Simulation summary

At the r2SCAN+rVV10 level, monoclinic RbC6HO4Cl2·2H2O in P21/c, No. 14 shows an effective mass of electrons of 3.20 m₀.
According to r2SCAN+U, triclinic MgCo2(PO4)2F2 in P-1, No. 2 has a valence-band separation E_v1 − E_v2 within the VBM spin channel of 0.01 eV.
According to r2SCAN meta-GGA, Sc3S2 in R-3m has a bulk modulus B of 87.1 GPa.
At the r2SCAN meta-GGA level, tetragonal CuAg2 in P4/nmm, No. 129 shows a g(E_F) of 0.27 per eV per atom.
According to r2SCAN meta-GGA, hexagonal BaLa2Ga6 in P6/mmm, No. 191 has an imaginary part of the interband dielectric function at 3 eV of 13 and an imaginary part of the interband dielectric function at 5 eV of 8.0.
According to r2SCAN+rVV10, C20H17NO in P-1 has a V_zz(O) of -17.7 ×10²¹ V/m², a η_Q(O) of 0.21, an abs(C_Q) for O of 11.0 MHz, a highest-frequency O NQR line of 3.26 MHz, a V_zz(N) of -9.00 ×10²¹ V/m² and a η_Q(N) of 0.21.
At the r2SCAN meta-GGA level, hexagonal SrHgPb in P63mc, No. 186 shows a calculated band gap of 0.00 eV.
According to r2SCAN + SOC, monoclinic Ca2As3 in P2/c, No. 13 has a r²SCAN bandgap including SOC of 0.41 eV.
According to r2SCAN meta-GGA, tetragonal SrMgPt2Ga in I-4m2, No. 119 has an elastic constant C11 of 117 GPa, an elastic constant C12 of 63.4 GPa, an elastic constant C13 of 81.2 GPa, an elastic constant C33 of 139 GPa, an elastic constant C44 of 31.8 GPa and an elastic constant C66 of 29.3 GPa.
At the r2SCAN meta-GGA level, Ba4AgZn3 in Pmm2 shows a width of the hyperbolic frequency range of 0.00 eV and an average imaginary part of the interband relative permittivity (800–2500 nm) of 30.
According to r2SCAN meta-GGA, orthorhombic Ca3Cu4Ge4 in Immm, No. 71 has a bare Drude plasma energy of 4.47 eV, a minimum unscreened plasma energy over polarizations of 3.88 eV, a lowest plasmon frequency of 14.07 eV, a negative of the ratio of the real to the imaginary part of the permittivity at 633 nm of 0.34, a solar absorptance of an opaque sample of 43 % and a visible light transmittance of a 10 nm film of 47 %.
According to r2SCAN+U+rVV10, CsNaV2Cl8 in R-3 has an energy above the ground-state hull of 82 meV per atom and a crystal density of 2.67 g/cc.